Calculated properties

Within evGW0 from r2SCAN, monoclinic RbLiMgO2 (C2/m) is found to have a least direct gap by evGW0 of 6.62 eV.
Within r2SCAN+rVV10, rhombohedral Mg7Zr3As4Se6 (R-3m) (spin-restricted) is found to have a volume of 20.3 Å³ per atom.
Experimentally, AlPO4 (phase not stated) has a static permittivity of 3 (microwave dielectric ceramic). AlPO4 (C222) was studied in r²SCAN, where its static permittivity equals 2.7.
Within r²SCAN, orthorhombic KNaCuAs (Pmma) is found to have a net moment of 0.00 μB per atom.